Compound & Symmetry & Case & Method & Calculated E$_{g}$^dir [eV] \\
\hline
CuAlGaS3Br & Cm & +4.5% shear strain between [001] and [010] & HSE06 & 2.465 \\